1. CdHg4SSe4 (Imm2): PET-MAD-S 1.6 (machine-learned potential) (remark: without LO-TO splitting) highest-frequency Γ mode without LO–TO splitting 235 cm⁻¹
2. ordered Ge<sub>0.125</sub>Si<sub>0.875</sub> (R3m, #160), biaxially strained by -3% in the (0001) plane: LDA average volume per atom 19.2 Å³ per atom
3. Ta3Hf4VSi8 (Pmm2): PBE ΔE<sub>f</sub> -0.34 eV per atom
4. Al<sub>3</sub>NSb<sub>2</sub> (P3m1, #156): PET-MAD-S 1.6 (machine-learned potential) average volume per atom 22.4 Å³ per atom
5. BaO (P4/nmm): GW (G0W0 from PBE) theoretical energy band gap 4.63 eV; vs observed: BaO (phase not stated): band gap 3.98 eV (2 K, direct, at X)
6. YSc2In2N5 (R3m), +0.75% uniaxial strain along [1-100]: PBE unit-cell parameter a 3.334 angstrom, unit cell dimension c 40.12 angstrom, density 6.200 g/cm3, mean nearest-neighbour (NN) spacing 2.318 angstrom, minimum distance from Y to its nearest neighbors 2.372 angstrom, maximum first-shell Y–neighbour separation r<sub>max</sub> 2.398 angstrom
7. ordered Mg<sub>0.75</sub>Cd<sub>0.25</sub>O (Pm-3m, #221), under an applied pressure of 6 GPa: PBEsol theoretical lowest direct band-gap energy E<sub>dir</sub> 3.315 eV
8. cubic SnTiO3 (Pm-3m), on the lattice of PbTiO3: r²SCAN+rVV10 (remark: doubtful) m<sub>e</sub>* 0.69 mₑ